Cs₂Pd₃TlS₂ (P3̄m1) | r²SCAN | largest local moment 0.23 Bohr magnetons | saturation magnetization 0.00 T | abs((N_↑ − N_↓)/(N_↑ + N_↓)) at E_F 0.0 % | energy advantage of parallel spin alignment over the best alternative arrangement 0.0 meV per magnetic atom
RbSeBr₃ (P2₁/m) | HSE06 | calculated band gap E_g 2.65 eV
MgCu (Pm-3m) | r2SCAN+rVV10 | total magnetic moment per atom 0.00 μB/atom
Te₂SO₇ (Pmn2₁) | DD-r2SCANH with spin-orbit coupling | offset of the lowest direct gap above the band gap computed with DD-r²SCANH 0.04 eV
Cs₃Bi (tricesium bismuthide) (Fm3̄m) | r2SCAN+rVV10 | bulk modulus 12 GPa
ZnNH (zinc imide) (Pmn2₁) | r²SCAN | formation energy -0.17 eV atom⁻¹
LiMn₂HF₄ (I4₁/amd) | r2SCAN+U | D_calc 3.01 g cm⁻³
Y₂Co₉Ni₈ (R3̄m) | r²SCAN | D_calc 8.29 g cm⁻³ | formation energy with respect to competing phases 29 meV atom⁻¹ | cohesive energy 4.77 eV atom⁻¹ | total density of states (TDOS) at E_F 0.73 per eV per atom
BiAl₄Se₅ (Pmm2), gap: HSE06, wavelength: 589, thickness: 500 | an independent-particle absorption spectrum (r2SCAN+rVV10, shifted to HSE06's gap) | calculated absorption onset relative to the band gap 0.66 eV | index of refraction at 589 nm 2.91 | refractive-index anisotropy at 589 nm 0.344
K₂NpO₄ (I4/mmm) | r²SCAN | atomic volume 17.4 A^3/atom
SrO₃ (Aea2) | r²SCAN | total magnetic moment per atom 0.00 μB/atom
Li₂RhAg (Fm3̄m) | r²SCAN | formation energy -0.05 eV atom⁻¹
SrLa₂O₄ (Pm) | r²SCAN | atomic volume 17.1 A^3/atom
BaZnPH (P4/nmm) | DD-r2SCANH with spin-orbit coupling | offset of the lowest direct gap above the band gap computed with DD-r²SCANH 0.01 eV
ScFe₂Si₂ (I4/mmm) | r²SCAN | D_calc 4.92 g cm⁻³ | formation energy with respect to competing phases 30 meV atom⁻¹ | cohesive energy 5.08 eV atom⁻¹ | total density of states (TDOS) at E_F 0.35 per eV per atom
Zn2NBr (Pna21) | r²SCAN | total magnetic moment per atom 0.00 μB/atom